When the etch step (*O)SiF3 + HF(g) + HF(g) → *OH + HF(g) + SiF4(g) (HF breaking the last Si-O back bond, with a second HF as the proton's relay; once the site has reacted with 1 HF) on α-quartz SiO2(0001) with 9.7 F per nm² (1.44 nm² cell) is calculated with HSE06-D3(BJ)//r2SCAN+rVV10 (remark: r2SCAN+rVV10 missed its lab check on barriers; a higher saddle may lie on the way; a lower adsorbed state, with the proton already passed, may exist; the saddle covers only a later part of the step), the E_a (from the adsorbed state) is 1.49 eV. We ran RPBE//rev-vdW-DF2 on the conversion of adsorbed CH2CC(O)CHCCC and adsorbed oxygen into adsorbed CHCC(O)CHCCC and adsorbed OH on Ir(211) (remark: not checked against measurements) and found that its ΔE_rxn (species adsorbed separately) is -0.13 eV. When Ir on Ga's site in wurtzite GaN in P63mc (net spin 0 μB at charge +2 and 1 μB at charge +1) is calculated with r2SCAN + one-dimensional multiphonon theory with HSE06 coupling (remark: from an extrapolated curve; other routes probably dominate; such values missed their lab check badly, and real capture can be far faster), the direct multiphonon electron capture cross-section at 300 K, charge state +2 is 3.7e-18 cm². When the 180° domain wall on (100) in tetragonal PbTi0.833Hf0.167O3 (one random arrangement of 180 sites) is calculated with r2SCAN+rVV10 (remark: not checked against measurements), the σ_DW is 160 mJ/m² and the mean areal energy barrier for flat-wall motion over one step is 63 mJ/m². When the CH3CH2C* → CH3CHC* + H* step on the Al-terminated γ-TiAl(110) slab is calculated with harmonic transition-state theory on rev-vdW-DF2 (remark: this method missed its lab check on barriers), the log10 of the forward rate constant in s⁻¹ at 200 °C is 4.5, the log10 of the forward rate constant in s⁻¹ at 300 °C is 5.9, the log10 of the forward rate constant in s⁻¹ at 400 °C is 6.9 and the lg(k_rev/s⁻¹) at 300 °C, site-normalised, unit coverages is 4.7. When the etch step SF6(g) → 4 F (each on 3 Mo) + SF2 (on 2 Mo) (SF6 breaking its S-F bond) on bare Mo(110) (1.12 nm² cell) is calculated with RPBE//r2SCAN+rVV10 (remark: not checked against measurements), the E_ads before reaction (negative = bound) is 0.17 eV and the reaction energy referenced to the separated reactants is -7.70 eV. When the gas-phase dissociation SnH2(tBu) → SnH(tBu) + H is calculated with ωB97M-V//ωB97X-D3(BJ) (remark: not checked against measurements), the bond dissociation energy D_0 is 2.06 eV. When Te-site P in free-standing 2H-WTe2 single layer is calculated with HSE06 hybrid DFT (remark: a lower bound, as the guest's own compounds aren't counted; not checked against measurements), the E_f (q = 0), W-rich, μ_P from black P is 0.37 eV and the E_f (q = 0), Te-rich, μ_P from black P is 0.56 eV. We ran r2SCAN+rVV10 on wurtzite Al0.67Sc0.33N containing 16.7 at.% gallium relative to total cations ((0001) film, biaxial strain ε = 0%, one quasi-random cation arrangement in an Al24Sc16Ga8N48 cell) (remark: not checked against measurements) and found that its lattice constant a is 3.270 Å and its cell length c is 5.049 Å. We ran r2SCAN meta-GGA on an O atom (bonded to 2 Ga and 1 Zn; 3.91 Å from the defect) at an O vacancy (charge 0; the missing O was bonded to 2 In and 1 Ga; nearest metals In at 1.4 Å, Ga at 1.7 Å, In at 2.2 Å, Ga at 3.7 Å and Ga at 3.7 Å) in a-InGaZnO4 (remark: such values missed their lab check; a learned potential made the glass) and found that its ¹⁷O quadrupolar coupling constant C_Q is 5.05 MHz and its EFG tensor asymmetry is 0.85. We ran r2SCAN+rVV10 on the etch step NF3(g) → 3 F (each on 1 Al) + N (on 1 Al and 1 N) (NF3 breaking its N-F bond) on pristine AlN(10-10) (0.93 nm² surface cell) and found that its highest occupied orbital energy of the initial slab on the absolute vacuum scale is -5.85 eV, its lowest unoccupied level of the slab relative to the vacuum level before reaction is -2.73 eV and its out-of-plane dipole change per cell with the reaction products still adsorbed (relative to the surface before reaction, positive outwards) is -0.68 e Å. We ran DFT-LDA on Pca2₁ HfO2 with 6.25% V on cation sites and 3.12% N on anion sites (stress-free, one Hf30V2O62N2 SQS, homogeneous ferroelectric reversal along the tetragonal-mediated path) (remark: not checked against measurements) and found that its energy barrier to polarisation reversal, ΔE_b is 77.1 meV per formula unit, its energy of the switched state relative to the initial state, with the dopant sites unchanged is 10.3 meV per formula unit and its spontaneous polarisation along c, taken as half the switched charge is 54.8 μC/cm2. We ran r2SCAN meta-GGA on In-doped antipolar orthorhombic Pbca HfO2 with 12.5% In on the cation sites and 3.12% charge-compensating O vacancies on the O sites (fully relaxed, single Hf28In4O62 SQS) (remark: not checked against measurements) and found that its energy difference from the polar Pca2_1 phase, E − E(Pca2_1) is -11.2 meV per formula unit. When gaseous B(PH3) (name: (phosphine)boron) is calculated with ωB97M-V without VV10//ωB97X-D3(BJ) (remark: not checked against measurements; a ground state's spin is unsure), the mean static electronic polarisability is 9.05 Å^3. When the reaction Cu(hfac)2* → Cu(hfac)* + hfac* on Al-terminated θ-CuAl2(001) precovered with 3.8 C2H5 per nm² (1.83 nm² cell, hfac: hexafluoroacetylacetonate) is calculated with RPBE//rev-vdW-DF2 (remark: the surface itself rearranges; further bonds break past the saddle; the reactant is unbound in this method, so this means little), the E_a from the adsorbed reactant is 0.27 eV. When a free-standing (001) slab of polar orthorhombic (Pca21) ZrO2 with 4 cation layers (c-axis polarization, per 27 Å² cell: 1 extra F⁻ on the positive side, 1 F in place of O on the negative side) is calculated with r2SCAN+rVV10 (remark: the same calculation in HSE06 missed its lab check; the k-mesh can miss a band edge), the depth of the bulk valence band maximum below the vacuum level of the positive polar face is 6.78 eV and the ionisation energy I from bulk E_v at the surface with negative bound charge is 7.90 eV. When the band of the Mo-F stretch of F bonded to Mo (mixed with the bend of OH bonded to two Al; the lower in wavenumber of 2 such; one mode per cell) at the reacting site before the step O-H* + O-MoF5* → (O)2MoF4* + HF (earlier: MoF6 binds at O-H and loses F as HF) on hydroxyl-covered (0001) face of alpha-Al2O3 with 15.3 bridged OH groups/nm² (cell area 1.4 nm²) is calculated with rev-vdW-DF2 (remark: such values missed their lab check in r2SCAN+rVV10; less sure, as it couples to atoms that were held), the harmonic wavenumber is 557 cm^-1. When the cyclo[CH(SiI)CHCHCHCH](a) → cyclo[CH(Si)CHCHCHCH](a) + I(a) step on a Mo3Si(110) slab with Si termination is calculated with rev-vdW-DF2, the transition-state I–Si bond length for the bond being broken is 2.96 Å, the TS imaginary mode frequency with a frozen slab (absolute value) is 78 cm^-1, the net QTAIM charge on the adsorbate in the transition state is -0.26 e and the zero-point energy correction to the forward activation energy is 0.03 eV. We ran PBEsol on HSE06 geometries on a substitutional carbon impurity at the oxygen site (C_O) in wurtzite zinc(II) oxide (spin-1/2 center with charge -1 and roughly C1 symmetry) and found that its summed spin population Σρ(C) is 0.53 electrons, its summed spin population Σρ(O) is 0.22 electrons and its summed spin population Σρ(Zn) is 0.25 electrons. We ran HSE06 on r2SCAN+rVV10 geometries on Pca2₁ Hf0.5Zr0.5O2 with 6.25% V on cation sites and 3.12% N on anion sites (fully relaxed, single Hf15Zr15V2O62N2 SQS) (remark: not checked against measurements) and found that its calculated energy gap (counting any defect levels) is 3.72 eV. We ran r2SCAN+rVV10 on the reaction C4H10N* → C4H9* + HN* at a full inhibitor layer of butylamine (bound by BuNH2 → C4H10N* + ½ H2; 6.1 per nm²) on clean Cu(111) surface (1.48 nm² supercell) (remark: this method missed its lab check on layers' densities and losses; the products may lie far above their lowest places) and found that its ΔE_rxn to the adsorbed products is 1.51 eV. When Sr3Zr2O7 in Cmc21 is calculated with r2SCAN+rVV10 (remark: this method missed its lab check), the calculated energy gap is 4.34 eV. When B19 RhMo (relaxed using the r2SCAN functional, b the shortest axis and c the longest) is calculated with LAK + Boltzmann transport with a constant mean free path (remark: the same calculation in r2SCAN missed its lab check; the lattice has imaginary phonons at 295 K in one or more functionals), the single-band carrier concentration at 295 K from the absolute value of the mean R_H is 4.64 ×10²² cm⁻³ and the Hall mobility μ_H at 295 K per nanometer of mean free path is 2.14 cm²/(V s). When the silicon recoil atom in Si3N4 (silicon nitride) (β-Si3N4 crystal structure, CN = 4 (N), 182-atom box at 0 K, knocked away from a bond partner at ca. 3° to their bond axis, 68° from a direct hit on a bonded neighbour, inclined 87° to c, N atom 4.8 Å downrange at a lateral offset of 1.4 Å) is calculated with r2SCAN molecular dynamics, the peak kinetic energy of any non-PKA atom (11.9 eV recoil) is 2.4 eV, the peak kinetic energy of any non-PKA atom (14.3 eV recoil) is 2.5 eV, the peak kinetic energy of any non-PKA atom (17.2 eV recoil) is 3.4 eV, the peak kinetic energy of any non-PKA atom (20.6 eV recoil) is 5.7 eV, the peak kinetic energy of any non-PKA atom (24.8 eV recoil) is 6.4 eV and the peak kinetic energy of any non-PKA atom (29.7 eV recoil) is 4.8 eV.